WC run on La2Pt8NiPd (#187) finished: formation enthalpy = -0.69 eV atom⁻¹
PET-OMat-S (machine-learned potential) run on Ti4Co5Ag (#123) finished: formation enthalpy = -0.28 eV atom⁻¹
TM run on VInO3 (#161) (remark: doubtful: it includes the strain energy of another functional's geometry) finished: formation enthalpy = -2.02 eV atom⁻¹
MACE-MPA-0 (machine-learned potential) run on CoAuIn (#156) finished: formation enthalpy = 0.14 eV atom⁻¹
SOGGA run on NiAu4Zn3 (P4/mmm) (remark: doubtful: it includes the strain energy of another functional's geometry) finished: formation enthalpy = -0.15 eV atom⁻¹
N12 run on SrCuGe (#194) (remark: doubtful: it includes the strain energy of another functional's geometry) finished: formation enthalpy = -0.27 eV atom⁻¹
MACE-MPA-0 (machine-learned potential) run on Sr2PtAl (R3m) finished: formation enthalpy = -0.66 eV atom⁻¹
DFT (r2SCAN) run on SnGeSi5C3 (Cm) finished: formation enthalpy = 0.25 eV atom⁻¹
DFT (r2SCAN) run on Li2CdSiTeSe3 (#8) finished: formation enthalpy = -0.87 eV atom⁻¹
hybrid DFT (HSE06) run on PdNi2Au3Sn6 (#164) (remark: doubtful: it includes the strain energy of another functional's geometry) finished: formation enthalpy = -0.29 eV atom⁻¹
r2SCAN+SOC run on BaMgAsF (#129) (remark: doubtful: it includes the strain energy of another functional's geometry) finished: formation enthalpy = -2.32 eV atom⁻¹
DFT (PBEsol) run on Cu2CdSiS4 (#121) finished: formation enthalpy = -0.56 eV atom⁻¹